With optB88-vdW//rev-vdW-DF2, we obtain for an adlayer of RuCp on Al-terminated RuAl(100) (1.61 nm² cell) (remark: not checked against measurements; a forced packing, past saturation) an E_form per adsorbate (mean, 5.0 nm⁻², reference states Ru(s), CH₄(g), H₂(g)) of 5.70 eV.